First-principles data

According to HSE06 ΔSCF on r²SCAN geometries, an In atom (neighbours O at 2.04, 2.11, 2.16 and 2.24 Å; H at 1.78 Å; nearest metal In at 3.09 Å; 1.78 Å from the defect) at interstitial H (charge -1; as H on metal; nearest metals In at 1.8 Å, Ga at 1.9 Å, Ga at 2.5 Å, Ga at 2.8 Å and In at 3.8 Å) in InGaZnO4 quenched into the amorphous state at 3 K ps⁻¹ (remark: not checked against measurements; a learned potential made the glass; usually not the lowest form at this charge; includes a lasting rearrangement of the glass; without the cell's charged background, about 0.2 eV higher per unit of positive charge) has an In 3d core-level binding energy shift relative to the In average in the defect-free film of -0.11 eV.

At the PBEsol ΔSCF on r²SCAN geometries level, Zn on In's site in bixbyite In2O3 (Ia-3) (charge -1, on the In site with 6 O at 2.18 Å, atom: In with 6 O at 2.14 to 2.24 Å, 3.3 Å from the defect) (remark: such values missed their lab check, which had only other elements) shows an In 3d core-level shift relative to the same site in the perfect crystal of -0.42 eV and an In 3d core-level shift with respect to the site-averaged pristine bulk value of -0.40 eV.

At the LAK ΔSCF on r²SCAN geometries level, an In atom (neighbours O at 2.07, 2.12, 2.23 and 2.31 Å; H at 1.83 Å; nearest metal Zn at 3.17 Å; 1.83 Å from the defect) at an O vacancy holding one H (charge +1; as H on metal; the missing O was bonded to 3 In; nearest metals In at 2.1 Å, In at 2.1 Å, In at 2.6 Å, In at 3.3 Å and Zn at 3.5 Å) in amorphous In-Ga-Zn oxide (In:Ga:Zn = 2:1:2) (remark: not checked against measurements; a learned potential made the glass; without the cell's charged background, about 0.2 eV higher per unit of positive charge) shows an In 3d core-level binding energy shift relative to the In average in the defect-free film of 0.16 eV.